At the r2SCAN+rVV10 level, an Al atom (bonded to 3 Cl, and to O of the surface) of intact adsorbed Al2Cl6 on OH-terminated α-cristobalite SiO2(101) bearing 4.9 single Si–OH groups per square nanometer (adsorbed at a surface density of 0.61 × 10¹⁴ per cm²) (remark: partly dissociated, with a bond stretched by over 18%; at best metastable, as a reacted form is lower) shows a shortest Al-Cl bond distance of 2.08 Å, a largest bonded Al–Cl distance of 2.25 Å, an Al(adsorbate)-O(surface) bond distance of 1.86 Å and a height relative to the topmost heavy atom of the surface before adsorption of 1.5 Å. At the r2SCAN+rVV10 level, an Al atom (bonded to 3 Cl, and to 3 Rh of the surface) of intact adsorbed AlCl3 on clean Rh(111) (adsorbed at a surface density of 1.01 × 10¹⁴ per cm²) (remark: at best metastable, as a reacted form is lower) shows a shortest Al-Cl bond distance of 2.11 Å, a largest bonded Al–Cl distance of 2.24 Å, a shortest adsorbate–surface Al–Rh distance of 2.44 Å, a maximum Al–Rh bond distance to the substrate of 2.78 Å and a height relative to the topmost heavy atom of the surface before adsorption of 2.2 Å. According to r2SCAN+rVV10, an Al atom (in AlCl2; bonded to 2 Cl, and to 2 Si of the surface) of reacted AlMeCl2 (split into AlCl2 (on Ni and Si) and CH3 (on Si)) on bare NiSi(010), in the setting Pnma, whose b is the shortest axis (coverage 0.89 per nm²) (remark: the thin slab distorts; the surface is metastable, as it has a lower form; other products may be lower) has a shortest Al-Cl bond distance of 2.11 Å, a largest bonded Al–Cl distance of 2.23 Å, a shortest adsorbate–surface Al–Si distance of 2.45 Å, a maximum Al–Si bond distance to the substrate of 2.53 Å and a height relative to the topmost heavy atom of the surface before adsorption of 1.8 Å.